{"compound": "tetragonal magnesium hafnium nitride (MgHf3N4)", "space_group": "I4/mmm", "method": "r2SCAN", "volume [Å³ per atom]": 11}
{"compound": "monoclinic magnesium gallium selenide (MgGa2Se4)", "space_group": "P2/m", "method": "r2SCAN+rVV10", "energy of formation [eV per atom]": -0.9}